DFT results

r2SCAN+rVV10 on r2SCAN geometries gives a single interstitial Ca atom in a-SiBCN:H with 8% H (cell average, taking the minimum-energy configuration from each cell) (remark: not checked against measurements; the glass is a bond-switching model; the guest binds to a flaw of the glass in some cells; a charge between them is left out, as it didn't stay on the guest) a (+2/0) transition level above the valence band of 0.35 eV. r2SCAN with HSE06 band edges + a hydrogenic model with r2SCAN's band mass gives Br on Se's site in zinc-blende ZnSe in F-43m (remark: the host's gap may be too narrow; this method missed its lab check) a (+1/0) donor level above the valence band of 2.40 eV and a (+1/0) donor level below the conduction band of 0.02 eV. DD-RSH-CAM predicts that a Ge dopant on a Te site in 2H-MoTe2 in P63/mmc, #194 (remark: a lower state may be missing) has a (0/-1) acceptor level above the valence band of 0.89 eV and a (0/-1) acceptor level below the conduction band of 0.25 eV. HSE06 + a hydrogenic model with r2SCAN's band mass gives an Ag interstitial in zinc-blende InP (remark: a lower state may be missing; less sure for a partly filled d or f shell; this method missed its lab check) a (+1/0) donor level above the valence band of 1.42 eV and a (+1/0) donor level below the conduction band of 0.00 eV. rev-vdW-DF2 gives In adatom on a freestanding InSe monolayer (remark: depends on the cell's size; such values missed their lab check) a (0/-1) acceptor level above the valence band of 2.25 eV, a (0/-1) acceptor level below the conduction band of -0.79 eV and a defect level ε(0/-1) with respect to the vacuum level of -3.91 eV. DD-RSH-CAM gives a F interstitial in GaInZnO4 in R3m, #160 (remark: a lower state may be missing; the host's gap may be too wide; this method missed its lab check) a (+1/0) donor level above the valence band of 1.86 eV, a (+1/0) donor level below the conduction band of 2.60 eV, a (0/-1) acceptor level above the valence band of 2.29 eV and a (0/-1) acceptor level below the conduction band of 2.17 eV. DD-RSH-CAM predicts that a Li dopant on a Sn site in rutile SnO2 (remark: the host's gap may be too wide) has a (-1/-2) double acceptor level above the valence band of 2.79 eV, a (-1/-2) double acceptor level below the conduction band of 1.35 eV, a (-2/-3) triple acceptor level above the valence band of 3.22 eV and a (-2/-3) triple acceptor level below the conduction band of 0.93 eV. HSE06 gives a pair made of an O vacancy defect and a B dopant on a Si site in zircon-type HfSiO4 (minimum-energy configuration at every charge state) (remark: not checked against measurements) a (+1/0) donor level above the valence band of 4.90 eV, a dε(+1/0)/dP, referenced to the VBM of -2 meV/GPa and a pressure derivative of the (+1/0) level depth below the conduction-band minimum of 27 meV/GPa.